{"formula": "CsCN5", "sg": "P21/c", "xc": "r2SCAN meta-GGA", "electron effective mass along a [m_e]": 9.9}
{"formula": "Au4Mg2CaSr", "sg": "R-3m", "xc": "r2SCAN meta-GGA", "Ca quadrupolar coupling magnitude [MHz]": 1.69, "highest Ca NQR frequency [MHz]": 0.362, "magnesium electric field gradient (Vzz) [×10²¹ V/m²]": 2.42, "magnesium electric field gradient (EFG) asymmetry parameter": 0.00, "Mg quadrupolar coupling magnitude [MHz]": 11.7, "highest Mg NQR frequency [MHz]": 3.50}
{"formula": "LaSe2O6", "sg": "P21/c", "xc": "r2SCAN meta-GGA", "lanthanum 5d occupation number per atom": 1.1, "VBM-referenced center of mass of the occupied La 5d partial DOS [eV]": -3.26, "lanthanum 4f occupation number per atom": 0.2, "VBM-referenced center of mass of the occupied La 4f partial DOS [eV]": -2.11, "selenium 4p occupation number per atom": 2.0, "VBM-referenced center of mass of the occupied Se 4p partial DOS [eV]": -4.75}
{"formula": "AlCuV", "sg": "P4/nmm", "xc": "r2SCAN meta-GGA", "formation energy from the elements [eV per atom]": -0.2}
{"formula": "IrRuV2", "sg": "Immm", "xc": "r2SCAN meta-GGA", "vanadium 3d occupation number per atom": 3.8, "V 3d-band center vs. EF (occupied states) [eV]": -2.39, "ruthenium 4d occupation number per atom": 7.3, "Ru 4d-band center vs. EF (occupied states) [eV]": -2.89, "iridium 5d occupation number per atom": 7.9, "Ir 5d-band center vs. EF (occupied states) [eV]": -3.71}
{"formula": "distrontium silicate", "sg": "P21/m", "xc": "HSE06 hybrid DFT", "computed band gap [eV]": 6.2}
{"formula": "AlZnAu2", "sg": "C2/m", "xc": "r2SCAN meta-GGA", "imaginary part of the interband dielectric function at 0.5 eV": 61, "imaginary part of the interband dielectric function at 0.75 eV": 36, "imaginary part of the interband dielectric function at 1 eV": 28, "imaginary part of the interband dielectric function at 1.25 eV": 29, "imaginary part of the interband dielectric function at 1.5 eV": 28, "imaginary part of the interband dielectric function at 2 eV": 27}
{"formula": "GaIrZr", "sg": "P-62m", "xc": "r2SCAN meta-GGA", "shear modulus [GPa]": 62.2, "Young modulus [GPa]": 167, "Poisson coefficient": 0.34, "ρ [g/cm3]": 11.4, "inverse volume compressibility [GPa]": 175, "universal anisotropy": 1.6}
{"formula": "Mn2AgNaBr6", "sg": "R3", "xc": "HSE06 hybrid DFT", "magnitude of the largest Mn magnetic moment within atomic spheres [Bohr magnetons]": 4.55}
{"formula": "V2PtN", "sg": "P63/mmc", "xc": "r2SCAN meta-GGA", "worst-axis resistivity scaling figure of merit ρ0 × λ [×10⁻¹⁶ Ω m²]": 12.0}
{"formula": "EuTl2P4O12", "sg": "I-4", "xc": "r2SCAN meta-GGA", "conduction-band density-of-states effective mass [m_e]": 2.0, "effective density of states at the conduction band edge at room temperature [per cm³]": 7e+19, "energy difference from the first conduction band to the next with the same spin [eV]": 0.67, "energy separation to the opposite-spin conduction band minimum [eV]": 0.05, "hole DOS mass mdh [m_e]": 26, "effective density of states at the valence band edge at room temperature [per cm³]": 3.3e+21}
{"formula": "TlC3H2Se", "sg": "P-1", "xc": "r2SCAN meta-GGA", "mean Bader atomic volume of thallium [Å3]": 32.8, "mean Bader atomic volume of carbon [Å3]": 11.2, "mean Bader atomic volume of hydrogen [Å3]": 5.9, "mean Bader atomic volume of selenium [Å3]": 30.7}
{"formula": "BiLuO3", "sg": "C2/c", "xc": "r2SCAN shifted to the HSE06 gap", "index of refraction along b at a wavelength of 589 nm": 2.17, "refractive index at 589 nm at 20° to the c axis": 2.22, "index of refraction at 39° to the a-axis for a wavelength of 589 nm": 2.23}
{"formula": "Ir6YSi4", "sg": "P-6m2", "xc": "r2SCAN meta-GGA", "volume per atom [Å³/atom]": 15}
{"formula": "PuSrLi2Cl8", "sg": "P2/m", "xc": "r2SCAN+rVV10", "[10−1]-direction electron mass [m_e]": 3.1}
{"formula": "AgCu3Ba2Sb4", "sg": "P-4m2", "xc": "r2SCAN+rVV10", "C11 [GPa]": 95.4, "C12 [GPa]": 50.0, "C13 [GPa]": 50.1, "C33 [GPa]": 97.8, "C44 [GPa]": 37.1, "C66 [GPa]": 30.7}
{"formula": "Rb3Y2HfS6", "sg": "C2/m", "xc": "r2SCAN+rVV10", "optical reflectivity R at 450 nm [%]": 16, "optical reflectivity R at 550 nm [%]": 14, "optical reflectivity R at 633 nm [%]": 14, "optical reflectivity R at 650 nm [%]": 14}
{"formula": "silver tetrachloropalladate(II)", "sg": "Cmce", "xc": "r2SCAN meta-GGA", "a-axis hole mass mh,a [m_e]": 0.97, "effective mass of holes in the c direction [m_e]": 1.3, "b-axis hole mass mh,b [m_e]": 1.4}
{"formula": "KRbTeF6", "sg": "P3", "xc": "r2SCAN meta-GGA", "K quadrupolar coupling magnitude [MHz]": 3.47, "highest K NQR frequency [MHz]": 1.74, "tellurium electric field gradient (Vzz) [×10²¹ V/m²]": -21.9, "tellurium electric field gradient (EFG) asymmetry parameter": 0.00}
{"formula": "C14H8N6O4Pb", "sg": "P21212", "xc": "HSE06 hybrid DFT", "computed band gap [eV]": 3.0}
{"formula": "CoMn2", "sg": "I4/mmm", "xc": "r2SCAN meta-GGA", "remark": "metallic, and in good metals electrons carry most of the heat", "ratio of bulk to shear moduli (K/G)": 1.31, "longitudinal sound velocity [km/s]": 5.74, "transverse sound velocity [km/s]": 3.53, "mean sound velocity vm [km/s]": 3.89, "Debye temperature θD [K]": 499, "lower limit of lattice thermal conductivity [W/(m K)]": 1.3}
{"formula": "InGeSe3", "sg": "P-31m", "xc": "r2SCAN+rVV10", "conduction-band density-of-states effective mass [m_e]": 0.14, "effective density of states at the conduction band edge at room temperature [per cm³]": 1.3e+18, "energy separation to the next conduction band [eV]": 0.61, "hole effective mass [m_e]": 0.88, "hole DOS mass mdh [m_e]": 3.5, "effective density of states at the valence band edge at room temperature [per cm³]": 1.7e+20}
{"formula": "Sr2Zn4InAl3", "sg": "P-4m2", "xc": "r2SCAN meta-GGA", "width of the energy range where the principal components of Re ε differ in sign [eV]": 0.00, "absorptive part ε2 of the interband dielectric function averaged from 800 to 2500 nm": 19}
{"formula": "ScFe4Al8", "sg": "I4/mmm", "xc": "r2SCAN meta-GGA", "plasma frequency [eV]": 3.94, "rms Fermi velocity ⟨v_F²⟩^(1/2) [×10⁵ m/s]": 4.39, "product of electrical resistivity ρ and carrier mean free path λ [×10⁻¹⁶ Ω m²]": 15.5, "lowest Drude plasma frequency [eV]": 2.94, "maximum plasma frequency [eV]": 4.36, "figure of merit ρλ along the optimal transport axis [×10⁻¹⁶ Ω m²]": 12.9}